First-principles data

- GaCr$_6$P [Pm$\bar{3}$, no. 200]: hybrid DFT (HSE06) volume 11.1 Å^3/atom
- CuCoMnV [Pmmm, no. 47]: DFT (r2SCAN) (remark: doubtful) compression modulus 129 GPa
- ordered Ge$_{0.5}$Sn$_{0.5}$O$_2$ [C2, no. 5], under 5 GPa: DFT (LDA) calculated direct gap E$_g$,dir 1.423 eV
- CsClF$_6$ [R$\bar{3}$, no. 148]: DFT-PBEsol formation enthalpy -1.32 eV/atom
- Ni$_6$NbTi$_5$ [Immm, no. 71]: r²SCAN+rVV10 formation enthalpy -0.35 eV/atom
- Zr4C3P [R-3m]: r²SCAN+SOC density of states N(E) averaged over approximately E$_F$ ± 0.2 eV 0.151 states/eV per atom
- WTiZrHfS$_8$ [P2/m, no. 10]: hybrid DFT (HSE06) calculated E$_{gap}$ 0.00 eV
- Zr7W6O30 [P3], on the lattice of Ti7W6O30: DFT (r2SCAN) average distance from each atom to its closest neighbor 1.922 Å
- double perovskite RuLa$_2$LiO$_6$, biaxially strained by +2.4% in the (001) plane: DFT-PBEsol total magnetic moment per atom 0.30 μB per atom
- SnRh$_2$Cr [I4/mmm, no. 139]: DFT (LDA) volume 14.4 Å^3/atom
- C$_7$H$_6$N$_4$Se [P$\bar{1}$, no. 2]: r²SCAN+D3(BJ) (remark: doubtful) hole conductivity effective mass (directional harmonic mean) 2.349 m_e
- NiLiNaRbO$_2$ [I$\bar{4}$m2, no. 119]: DFT-PBEsol formation enthalpy -1.09 eV/atom
- AuIr$_2$Zr [P4/mmm, no. 123]: DFT (r2SCAN) density of states N(E) averaged over approximately E$_F$ ± 0.2 eV 0.739 states/eV per atom, average v$_F$ 3.403 10⁵ m/s, G$_H$ 117.9 GPa, Hill-averaged Young's modulus 305.2 GPa, elastic stiffness c11 362.8 GPa, elastic stiffness c12 179.7 GPa
- LuTlTe$_2$ [P6$_3$/mmc, no. 194]: hybrid DFT (HSE06) calculated E$_{gap}$ 0.88 eV
- Ni$_2$VGe [P2$_1$/m, no. 11]: DFT-PBEsol formation enthalpy -0.29 eV/atom
- W$_3$Ge [Pm$\bar{3}$n, no. 223]: DFT-PBEsol compression modulus 284 GPa
- VCuLiF$_6$ [P312, no. 149]: OFR2 (remark: doubtful: it includes the strain energy of another functional's geometry) formation enthalpy -2.51 eV/atom
- TmCsTe2 [R-3m], on the lattice of TmTlTe2: hybrid DFT (HSE06) total magnetic moment per atom 0.50 μB per atom
- Ga$_3$Fe [P4$_2$/mnm, no. 136], [100]–[001] shear strain: +4.5%: hybrid DFT (HSE06) calculated direct gap E$_g$,dir 1.412 eV
- Ag2BiSbS2Cl4 [Amm2]: PBEsol+D3(BJ) formation enthalpy -0.67 eV/atom
- PbSrSCl$_2$ [P2/m, no. 10]: rev-vdW-DF2 volume 29.7 Å^3/atom
- H$_3$CdSCl$_3$ [Pm, no. 6]: PET-MAD-S 1.6+D3(BJ) (machine-learned potential) formation enthalpy -0.74 eV/atom
- K$_2$GeF$_6$ [Fm$\bar{3}$m, no. 225]: DFT (LDA) calculated direct gap E$_g$,dir 6.117 eV
- PdNi$_5$Ge$_3$ [Amm2, no. 38]: MACE-MPA-0 (machine-learned potential) (remark: doubtful: it relaxed to a cell whose proportions differ from the given one's by over 8%) compression modulus 151 GPa